Computed values

The etch step (*Si)3SiCl + HF(g) → (*Si)3SiF + HCl(g) (HF replacing Cl) on (111)-oriented silicon in which every top surface atom carries one Cl atom (simulation box with 1.15 nm² in-plane area) was studied in HSE06-D3(BJ)//r²SCAN+rVV10 (remark: its k-points omit Γ, so the gap may be too wide), where its vacuum-referenced energy of the slab's lowest unoccupied state after reaction and desorption of any volatile product equals -4.66 eV.
The point defect Se_{N} in β-Si3N4 (q = -3, 3-fold coordinated N site, host N–Si bond lengths 1.73–1.74 Å) was studied in r²SCAN (remark: such values missed their lab check), where its initial-state N 1s BE shift vs. the perfect crystal (avg. of 2 atoms, 2.6 Å from defect center) equals -1.78 eV, its initial-state N 1s BE shift vs. the perfect crystal (avg. of 2 atoms, 2.7 Å from defect center) equals -2.19 eV, its mean N 1s BE shift vs. defect-free bulk in the initial-state approximation (2 atoms 3.3 Å from the defect centre, lower-valued of 2 groups at this distance) equals -1.78 eV, its initial-state chemical shift of the nitrogen 1s binding energy, referenced to the perfect lattice, for the atom with the higher value of 2 distinct kinds lying 3.3 Å from the centre of the defect equals -1.58 eV, its initial-state N 1s BE shift vs. the perfect crystal (avg. of 2 atoms, 3.5 Å from defect center) equals -1.43 eV and its initial-state N 1s BE shift vs. the perfect crystal (avg. of 2 atoms, 3.6 Å from defect center) equals -1.34 eV.